Calculated properties

alpha-aluminum(III) oxide, hydrogen interstitial paired with a carbon-for-oxygen substitution (Hᵢ–C_O), defect charge of -1; r2SCAN; q_Bader(Al) for one atom 1.8 Å from the defect center 2.48 e; q_Bader(Al) for one atom 1.9 Å from the defect center 2.48 e; q_Bader(Al) for one atom 2.0 Å from the defect center 2.46 e; q_Bader(Al) for one atom 2.3 Å from the defect center 2.49 e; q_Bader(O) for one atom 2.3 Å from the defect center -1.68 e; avg. Bader charge (2 O sites, 2.5 Å from defect center) -1.68 e